Calculated properties

| Crystal | Symmetry | Case | Functional | Remark | Result |
|---|---|---|---|---|---|
| hexagonal BaCuSn | P63/mmc | neutral vacant Ba site (Va(Ba)), 24 atoms per supercell, pure elements as reference | GGA-PBEsol | - | formation energy 3.5 eV |
| hexagonal CaCuAs | P-6m2 | (11-20) surface, 6.1 Å thin film | r²SCAN | - | work function 3.7 eV |
| cubic ZrCd3 | Pm-3m | - | TM | doubtful: it includes the strain energy of another functional's geometry | formation energy -0.1 eV/atom |
| tetragonal VW2B2 | P4/mbm | Ti substituting for vanadium (Ti(V)), 1 of 6 replaced | SOGGA11 | - | density of states within about 0.4 eV of the Fermi level 0.446 states/eV per atom |
| rhombohedral MgVN2 | R-3m | (10-10) surface, 4.2 Å thin film | mBEEF | doubtful | magnetic moment 0.3 μB/atom |
| monoclinic SnGe4O9 | C2 | neutral Ge self-interstitial (Ge(i)), 28-atom supercell | DFT-LDA | - | computed widest gap near the Fermi level 1.429 eV; computed gap between filled and empty levels 0.473 eV |
| hexagonal Zr6CuGe2 | P-62m | - | GGA-PBEsol | - | density of states within about 0.4 eV of the Fermi level 1.056 states/eV per atom |
| monoclinic PdAu2Cu2Zn2 | C2/m | In substituting for Zn (In(Zn)), 1 of 8 replaced | GGA-PBEsol | - | density of states within about 0.4 eV of the Fermi level 0.303 states/eV per atom |
| tetragonal VCu8 | I4/mmm | - | r²SCAN+D3(BJ)-ATM | not the ground state; doubtful: it includes the strain energy of another functional's geometry | formation energy 0.1 eV/atom |
| tetragonal ScAuAg | P4/nmm | (100) surface, 5.3 Å thin film | mTASK | - | work function 3.0 eV |
| orthorhombic perovskite CaTiO3 | - | (001) surface, 8.0 Å thin film | DFT-LDA | - | ionization potential 6.4 eV |
| tetragonal LaMnSi | P4/nmm | (100) surface, 8.0 Å thin film | GGA-PBEsol | - | mean distance to the nearest neighbour 2.472 Å; distance between the film's outermost nuclei 6.042 Å; shortest distance between two atoms 2.295 Å |